DFT results

AgInSn (F4̄3m) | LDA (remark: without LO-TO splitting) | highest phonon wavenumber at q = 0 (without LO–TO splitting): 148 cm⁻¹
Co4PdPt3 (Cm) | r2SCAN | total magnetic moment per atom: 1.22 μ_B/atom
W₃N (P6₃22), P = 12 GPa | vdW-DF-cx | density of states within about 0.2 eV of the Fermi energy: 0.524 states/eV per atom
Au₄AlGa₃Te₈ (P1) | PBEsol | me*: 0.39 m₀
InGa₄As₃P₂ (R3m) | r2SCAN | average volume per atom: 22.8 A^3/atom
Cs₂SiF₆ (Fm3̄m) | PBEsol | minimum optical phonon frequency ω_min at the Γ point (imaginary modes negative): 63.14 cm⁻¹ | mean high-frequency relative permittivity: 2.059 | zero-frequency electronic refractive index (directional average): 1.435 | extraordinary minus ordinary refractive index: 0.000; vs experiment: refractive index = 1.391 (cubic, at 589 nm)
Sc₃Ni₂Al (P4/mmm) | PET-OMat-S (machine-learned potential) | average volume per atom: 17.1 A^3/atom
Co3Mn2Pd2Ni (P-4m2) | r2SCAN | heat of formation: -0.08 eV/atom
Sn₃HfSSe₇ (Cm) | HSE06 | calculated energy band gap: 0.52 eV
Pb5C3Ge2 (P3m1) | PBEsol | density of states within about 0.2 eV of the Fermi energy: 0.308 states/eV per atom
Hg₆TeS₃Se₂, atomically thin sheet | r2SCAN | a: 4.242 Å | unit-cell parameter b: 16.71 Å | average nearest-neighbor distance: 2.550 Å | thickness between the outermost atoms: 7.250 Å | shortest Te–X distance (X in the first shell): 2.734 Å | first-shell Te bond distance (max.): 2.771 Å
BeFe₂Si (P4/mmm) | PET-OMat-S (machine-learned potential) | G_VRH: 105.6 GPa | Young's modulus (Voigt–Reuss–Hill average): 269.5 GPa | second-order elastic constant C11: 287.6 GPa | second-order elastic constant C12: 147.6 GPa | second-order elastic constant C13: 155.0 GPa | second-order elastic constant C33: 317.9 GPa
Pd2Pt3Ni2 (I4mm) | PET-OMat-S (machine-learned potential) | G_VRH: 59.26 GPa | Young's modulus (Voigt–Reuss–Hill average): 162.2 GPa | second-order elastic constant C11: 311.7 GPa | second-order elastic constant C12: 140.0 GPa | second-order elastic constant C13: 180.0 GPa | second-order elastic constant C33: 230.4 GPa
Sr₄Au₃Sb (I4/mmm) | PET-MAD-S 1.6 (machine-learned potential) | heat of formation: -0.90 eV/atom
TiMo₂Co (Imm2), up-up-down-down antiferromagnetic order | PBEsol | density of states within about 0.4 eV of the Fermi energy: 1.011 states/eV per atom | maximum local spin moment: 1.008 μ_B | energy relative to the state initialized with parallel spins: -3.586 meV per Co atom
hcp Cu | sX-LDA | calculated energy band gap: 0.00 eV; vs experiment: Cu (Fm-3m): band gap = 0 eV (a metal, no gap)
CrO (P4₂/mmc), biaxial ε∥ = -1.6%, (001) plane | SCAN0 | maximum local spin moment: 3.490 μ_B
Ba4BiO6 (R-3c) | MACE-MPA-0 (machine-learned potential) (remark: without LO-TO splitting) | highest phonon wavenumber at q = 0 (without LO–TO splitting): 415 cm⁻¹
Hf₃ScSb₂ (P4̄m2) | PBEsol | density of states within about 0.2 eV of the Fermi energy: 0.772 states/eV per atom
SnTe2 (Pa-3) | r2SCAN (remark: doubtful) | density of states within about 0.4 eV of the Fermi energy: 0.520 states/eV per atom
RbZnAs (P63/mmc) | PBEsol | average volume per atom: 27.8 A^3/atom
Pt₂Zn (P6₃/mmc) | PET-OMat-S (machine-learned potential) (remark: without LO-TO splitting) | highest phonon wavenumber at q = 0 (without LO–TO splitting): 204 cm⁻¹
La2CuO4 (Cmce), +3% biaxial strain in the (001) plane | MVS | density of states within about 0.4 eV of the Fermi energy: 0.141 states/eV per atom
Fe₃AlSiGe (P4mm) | LDA | density of states within about 0.4 eV of the Fermi energy: 0.687 states/eV per atom
Li2AgTaSe2S2 (Fmm2) | PET-MAD-S 1.6 (machine-learned potential) | average volume per atom: 23.8 A^3/atom
ZrTi₂PdSi₄ (Pm), biaxial ε∥ = +0.8%, (010) plane | r2SCAN | a: 5.212 Å | unit-cell parameter b: 3.674 Å | length of lattice vector c: 6.587 Å | D_calc: 5.360 g/cm3 | average nearest-neighbor distance: 2.534 Å | shortest Ti–X distance (X in the first shell): 2.569 Å
Tl₂PdF₃Cl (Amm2) | r2SCAN | bulk modulus K: 24 GPa
Hf₂TiNi₄Ge₄ (Immm) | r2SCAN | first-shell Ge bond distance (max.): 2.844 Å
WAu (Pm3̄m) | PBEsol | average volume per atom: 16.4 A^3/atom
Pd₂Ge (P6₃/mmc) | PBEsol | heat of formation: -0.44 eV/atom
CuS2C2O6H6 (P-1) | PBEsol+SOC (remark: doubtful) | me*: 3.64 m₀
Sc2Ir3In2 (R3m) | optB88-vdW (remark: doubtful: it includes the strain energy of another functional's geometry) | heat of formation: -0.59 eV/atom